{"formula": "dissociation step *RuCl₂(CO)₂ → *RuCl₂(CO) + *CO on O/Ru(0001) with 9.8 O atoms per nm² already on the surface", "case": "1.02 nm² cell", "xc": "optB88-vdW//rev-vdW-DF2", "remark": "the same calculation in rev-vdW-DF2 missed its lab check on clean surfaces' barriers; the layer rearranges into a higher form than its reference, and a lower one may exist; the barrier may be too high, as the path starts above the reactants' lowest state", "reverse activation barrier from the separately adsorbed products [eV]": 1.20}
{"formula": "C54-TiSi₂(111) surface step SiH₂Cl₂(a) → SiH₂Cl(a) + Cl(a) (Si-terminated, 3.7 N(CH₃)₂/nm² preadsorbed)", "case": "1.36 nm² cell", "xc": "RPBE//rev-vdW-DF2", "remark": "the layer rearranges into a higher form than its reference, and a lower one may exist", "reverse activation barrier from the separately adsorbed products [eV]": 1.33, "energy of the transition state relative to the gas-phase reactant [eV]": 1.98}
{"formula": "HCl* → Cl* + H* on O-precovered Mo(110) (10.7 O/nm²)", "case": "1.12 nm² cell", "xc": "rev-vdW-DF2", "remark": "this method missed its lab check on clean surfaces' barriers; the layer rearranges into a lower form than its reference; the layer has a lower arrangement that the search missed; the saddle is mainly another motion than the bond's breaking", "reverse activation barrier from the separately adsorbed products [eV]": 2.01}
{"formula": "reaction SiH4* → SiH3* + H* on Ni/Si-terminated NiSi(111) precovered with 1.3 (Cp) per nm²", "case": "1.54 nm² cell", "xc": "rev-vdW-DF2", "remark": "this method missed its lab check on clean surfaces' barriers; the barrier may be too low, as DFT didn't follow the whole path", "reverse activation barrier from the separately adsorbed products [eV]": 1.38, "energy of the transition state relative to the gas-phase reactant [eV]": -0.16}
{"formula": "the reaction SiH2I2* → SiHI2* + H* on Si-terminated CoSi2(111) precovered with 4.0 (Cp) per nm²", "case": "1.49 nm² cell", "xc": "RPBE//rev-vdW-DF2", "remark": "the layer rearranges into a higher form than its reference, and a lower one may exist", "reverse activation barrier from the separately adsorbed products [eV]": 0.31}
{"formula": "the reaction Co(CH2CHCH2)(CO)3* → Co(CH2CHCH2)(CO)2* + CO* on Co/Si-terminated CoSi(100) precovered with 3.8 CO per nm²", "case": "1.56 nm² cell", "xc": "optB88-vdW//rev-vdW-DF2", "remark": "the same calculation in rev-vdW-DF2 missed its lab check on clean surfaces' barriers; an adsorbed state may be short-lived; the barrier may be too high, as the path starts above the reactants' lowest state; an earlier saddle may be higher", "reverse activation barrier from the separately adsorbed products [eV]": 2.25}
{"formula": "reaction CH* → C* + H* on Al/Sc-terminated Al3Sc(111) precovered with 14.6 N per nm²", "case": "1.16 nm² cell", "xc": "optB88-vdW//rev-vdW-DF2", "remark": "the same calculation in rev-vdW-DF2 missed its lab check on clean surfaces' barriers; the surface itself rearranges; the layer rearranges into a higher form than its reference, and a lower one may exist; the layer rearranges into a lower form than its reference; the layer has a lower arrangement that the search missed; the barrier may be too high, as the path starts above the reactants' lowest state; counts from the reactant's rearranged layer; may include a further rebuilding of the surface", "reverse activation barrier from the separately adsorbed products [eV]": 2.88}
{"formula": "surface reaction HCOOH(ads) → HCOO(ads) + H(ads) on Cp-covered Rh(111) (1.9 Cp nm⁻²)", "case": "1.57 nm² cell", "xc": "r2SCAN+rVV10//rev-vdW-DF2", "remark": "the same calculation in rev-vdW-DF2 missed its lab check on clean surfaces' barriers; the slab's lower magnetic state isn't used", "reverse activation barrier from the separately adsorbed products [eV]": 1.17}
{"formula": "the reaction SiI* + H* → HI* + Si* on Si-terminated tetragonal MoSi2(112) precovered with 7.3 Si per nm²", "case": "1.24 nm² cell", "xc": "optB88-vdW//rev-vdW-DF2", "remark": "the same calculation in rev-vdW-DF2 missed its lab check on clean surfaces' barriers; an adsorbed state may be short-lived; the surface itself rearranges; the layer rearranges into a lower form than its reference; the search may have missed a lower arrangement of the layer; only an estimate, as no saddle converged", "reverse activation barrier from the separately adsorbed products [eV]": 1.15}
{"formula": "the reaction AlH(CH3)2* → Al(CH3)2* + H* on Al-terminated θ-CuAl2(001) precovered with 2.2 acac per nm²", "case": "1.83 nm² cell, acac: acetylacetonate", "xc": "rev-vdW-DF2", "remark": "this method missed its lab check on clean surfaces' barriers; the surface itself rearranges; the layer has a lower arrangement that the search missed; counts from the reactant's rearranged layer", "reverse activation barrier from the separately adsorbed products [eV]": 0.46}
{"formula": "reaction Si3H8* → SiH3SiHSiH3* + H* on Ru/Si-terminated CsCl-type RuSi(110) precovered with 1.2 dmbd per nm²", "case": "1.7 nm² cell, dmbd: 2,3-dimethylbutadiene", "xc": "RPBE//rev-vdW-DF2", "remark": "a bond is so stretched that an adsorbate may be little more than its pieces; an adsorbed state may be short-lived; the surface itself rearranges", "reverse activation barrier from the separately adsorbed products [eV]": 0.34}
{"formula": "BH* → B* + H* on F-precovered Ir(211) (14.6 F/nm²)", "case": "1.09 nm² cell", "xc": "RPBE//rev-vdW-DF2", "remark": "the layer rearranges into a higher form than its reference, and a lower one may exist; an adsorbed state may be short-lived; the layer has a lower arrangement that the search missed; the layer rearranges into a lower form than its reference; the products may have a lower form, or attract; the top lies below the separated reactants or products", "reverse activation barrier from the separately adsorbed products [eV]": -1.14}
{"formula": "reaction Ni(acac)* → Ni* + acac* on Al/Ni-terminated NiAl(110) precovered with 6.4 O per nm²", "case": "0.94 nm² cell, acac: acetylacetonate", "xc": "optB88-vdW//rev-vdW-DF2", "remark": "the same calculation in rev-vdW-DF2 missed its lab check on clean surfaces' barriers; the saddle has no imaginary mode on a rigid slab; the search may have missed a lower arrangement of the layer", "reverse activation barrier from the separately adsorbed products [eV]": 0.33, "energy of the transition state less that on the clean surface, both relative to the gas [eV]": -0.46}